First-principles data

Calculations on gas-phase fragmentation of the CrS2⁻ anion to S⁻ and neutral CrS with ωB97M-V//ωB97X-D3(BJ) (remark: not checked against measurements; unsure, as CCSD(T) disagrees; the double hybrid and the other functionals disagree; spin-contaminated) yield a fragmentation energy at 0 K of 4.30 eV.
Calculations on Cl atom loss from gas-phase MoO2ClBr⁻ to give MoO2Br⁻ with ωB97M-V//ωB97X-D3(BJ) (remark: not checked against measurements; a ground state's spin is unsure) yield a fragmentation energy at 0 K of 4.29 eV.
Calculations on the gas-phase dissociation Hf(CH2Ph)Cl3⁻ (rearranged) → HfCl3⁻ + CH2Ph with ωB97M-V//ωB97X-D3(BJ) (remark: not checked against measurements) yield a fragmentation energy at 0 K of 2.74 eV.
Calculations on the gas-phase dissociation SnMe2(NH2)⁺ → SnMe2⁺ + NH2 with ωB97M-V//ωB97X-D3(BJ) (remark: not checked against measurements) yield a fragmentation energy at 0 K of 3.58 eV.
Calculations on the dissociation of PtBr⁻ into Pt and Br⁻ in the gas phase with ωB97M-V//ωB97X-D3(BJ) (remark: not checked against measurements; unsure, as CCSD(T) disagrees; includes a large, rough spin-orbit shift; a ground state's spin is unsure) yield a fragmentation energy at 0 K of 1.70 eV.
Calculations on the gas-phase dissociation AlCl(NEt2)⁺ → AlCl + NEt2⁺ (rearranged) with ωB97M-V//ωB97X-D3(BJ) (remark: not checked against measurements) yield a fragmentation energy at 0 K of 0.44 eV.
Calculations on the gas-phase dissociation Ga(C5Me5)Me2⁺ (rearranged) → GaMe2⁺ + C5Me5 with ωB97M-V//ωB97X-D3(BJ) (remark: not checked against measurements) yield a fragmentation energy at 0 K of 1.80 eV.
With ωB97M-V//ωB97X-D3(BJ), we obtain for gas-phase fragmentation of the GeCl4⁻ anion to Cl⁻ and neutral GeCl3 (remark: not checked against measurements) a fragmentation energy at 0 K of 2.11 eV.
With ωB97M-V//ωB97X-D3(BJ), we obtain for the gas-phase dissociation PCl2(SMe)⁺ → PCl(SMe) + Cl⁺ (remark: not checked against measurements) a fragmentation energy at 0 K of 7.38 eV.
With ωB97M-V//ωB97X-D3(BJ), we obtain for F loss from CF2I⁺ to give CFI⁺ in the gas phase (remark: not checked against measurements) a fragmentation energy at 0 K of 5.45 eV.
Calculations on the gas-phase dissociation HfCl2(NMe2)⁻ → HfCl2 + NMe2⁻ with ωB97M-V//ωB97X-D3(BJ) (remark: not checked against measurements) yield a fragmentation energy at 0 K of 4.32 eV.
Calculations on the gas-phase dissociation SiF4(NHMe2)⁺ (in loosely held pieces) → SiF4 + HNMe2⁺ with ωB97M-V//ωB97X-D3(BJ) (remark: not checked against measurements) yield a fragmentation energy at 0 K of 0.22 eV.
Calculations on the gas-phase dissociation CH2FCF3⁻ (much stretched) → CF3CHF⁻ + H (parent molecule: 1,1,1,2-tetrafluoroethane) with ωB97M-V//ωB97X-D3(BJ) (remark: not checked against measurements; the ion is at best metastable) yield a fragmentation energy at 0 K of 2.21 eV.
With ωB97M-V//ωB97X-D3(BJ), we obtain for N atom loss from gas-phase H2CN⁻ to give CH2⁻ (parent molecule: methaniminyl radical) (remark: not checked against measurements) a fragmentation energy at 0 K of 6.34 eV.
Calculations on gas-phase fragmentation of the Si2H5⁻ anion to H⁻ and neutral SiH3SiH with ωB97M-V//ωB97X-D3(BJ) (remark: not checked against measurements) yield a fragmentation energy at 0 K of 4.03 eV.
With ωB97M-V//ωB97X-D3(BJ), we obtain for the gas-phase dissociation MoCpCl(CO)3⁺ → MoCl(CO)3 + Cp⁺ (remark: not checked against measurements) a fragmentation energy at 0 K of 4.43 eV.
Calculations on the gas-phase dissociation AlMe2(OSiMe3)⁺ → AlMe(OSiMe3) + CH3⁺ with ωB97M-V//ωB97X-D3(BJ) (remark: not checked against measurements) yield a fragmentation energy at 0 K of 4.42 eV.
Calculations on the gas-phase dissociation Ge(allyl)Cl3⁻ → GeCl3 + allyl⁻ with ωB97M-V//ωB97X-D3(BJ) (remark: not checked against measurements) yield a fragmentation energy at 0 K of 3.55 eV.
Calculations on gas-phase fragmentation of the TeO(OH)⁻ anion to O⁻ and neutral Te(OH) with ωB97M-V//ωB97X-D3(BJ) (remark: not checked against measurements) yield a fragmentation energy at 0 K of 3.91 eV.
Calculations on the gas-phase dissociation TiBr⁻ → Ti⁻ + Br with ωB97M-V//ωB97X-D3(BJ) (remark: not checked against measurements; includes a large, rough spin-orbit shift) yield a fragmentation energy at 0 K of 4.78 eV.
With ωB97M-V//ωB97X-D3(BJ), we obtain for the gas-phase dissociation BH2(SiMe3)⁺ (rearranged) → BH(SiMe3) + H⁺ (remark: not checked against measurements) a fragmentation energy at 0 K of 9.49 eV.
With ωB97M-V//ωB97X-D3(BJ), we obtain for the gas-phase dissociation SnH2(py)⁺ → SnH2 + pyridine⁺ (py: pyridine) (remark: not checked against measurements) a fragmentation energy at 0 K of 3.20 eV.
Calculations on the unimolecular decomposition of isolated BeI⁺ to Be and I⁺ with ωB97M-V//ωB97X-D3(BJ) (remark: not checked against measurements) yield a fragmentation energy at 0 K of 4.34 eV.
With ωB97M-V//ωB97X-D3(BJ), we obtain for the gas-phase dissociation AcOEt⁻ (in loosely held pieces) → OEt⁻ + CH3CO (parent molecule: ethyl acetate) (remark: not checked against measurements; the ion is at best metastable) a fragmentation energy at 0 K of 2.27 eV.
With ωB97M-V//ωB97X-D3(BJ), we obtain for the gas-phase dissociation In(SH)3⁺ → In(SH)2 + SH⁺ (remark: not checked against measurements) a fragmentation energy at 0 K of 4.24 eV.
Calculations on the gas-phase dissociation SiEtCl3⁻ → SiCl3 + C2H5⁻ with ωB97M-V//ωB97X-D3(BJ) (remark: not checked against measurements) yield a fragmentation energy at 0 K of 4.42 eV.
Calculations on the gas-phase dissociation PMe2(SMe)⁻ → PMe2 + SMe⁻ with ωB97M-V//ωB97X-D3(BJ) (remark: not checked against measurements; the ion is at best metastable) yield a fragmentation energy at 0 K of 0.55 eV.
Calculations on the gas-phase dissociation Co(SiCl3)(CO)⁺ (rearranged) → Co(SiCl3) + CO⁺ with ωB97M-V//ωB97X-D3(BJ) (remark: not checked against measurements) yield a fragmentation energy at 0 K of 7.92 eV.
Calculations on the gas-phase dissociation SnH2(NHMe2)⁺ → SnH2⁺ (as loosely held pieces) + HNMe2 with ωB97M-V//ωB97X-D3(BJ) (remark: not checked against measurements) yield a fragmentation energy at 0 K of 1.66 eV.
Calculations on the gas-phase dissociation SbO2⁻ → SbO⁻ + O with ωB97M-V//ωB97X-D3(BJ) (remark: not checked against measurements) yield a fragmentation energy at 0 K of 4.96 eV.
Calculations on the gas-phase dissociation Ti(NH3)⁺ → Ti⁺ + NH3 with ωB97M-V//ωB97X-D3(BJ) (remark: not checked against measurements; unsure, as CCSD(T) disagrees) yield a fragmentation energy at 0 K of 1.95 eV.
With ωB97M-V//ωB97X-D3(BJ), we obtain for the gas-phase dissociation SiMe3F⁺ → SiMe3⁺ + F (remark: not checked against measurements) a fragmentation energy at 0 K of 3.15 eV.